DFT results

- Si0.5Ge0.5(100)(2×1) with one H per dimer atom, after H-to-I exchange of 3.3 H/nm², removal of one surface atom as SiI4(g), 1.23 nm² cell: HSE06//r2SCAN+rVV10 (remark: not checked against measurements; an upper bound; one random arrangement of the alloy) removal energy of the most easily removed site found, with surface species providing any ligands 5.36 eV
- Si(100)-(2×1), with one H on each dimer atom, after replacing 0.8 H per nm² by I, removal of one surface atom as SiI(g), 1.18 nm² cell: rev-vdW-DF2//r2SCAN+rVV10 (remark: not checked against measurements; an upper bound) removal energy of the most easily removed site found, with surface species providing any ligands 5.94 eV
- initially bare Cu(110), after adsorbing 1.4 O per nm², removal of one surface atom as Cu(g), 0.72 nm² cell: RPBE//r2SCAN+rVV10 (remark: not checked against measurements; an upper bound) removal energy of the most easily removed site found, with surface species providing any ligands 3.23 eV
- AlN(10-10), with one F on each top Al and one H on each top N, after adsorbing 4.3 HF per nm², removal of one surface atom as NH3(g), 0.93 nm² cell: rev-vdW-DF2//r2SCAN+rVV10 (remark: not checked against measurements; a rebuilt layer, which a real surface needn't reach; an upper bound) removal energy of the most easily removed site found, with surface species providing any ligands 1.62 eV